Simulation summary

rev-vdW-DF2 run on α-cristobalite SiO2(101) with a single-silanol density of 4.9 nm⁻², band of the O-H stretch of OH bonded to Hf (the highest in wavenumber of 3 such; one mode per cell) at the reacting site before the step Hf-O-H* + ZnEt2 → Hf-O-ZnEt* + C2H6 (earlier: HfCl4 binds at O-H and loses Cl as HCl, then H2O replaces the grafted group's Cl with OH, releasing HCl (three times)), slab model with a cell area of 1.6 nm² (remark: not checked against measurements) finished: infrared band strength per cell for out-of-plane polarisation = 99 km/mol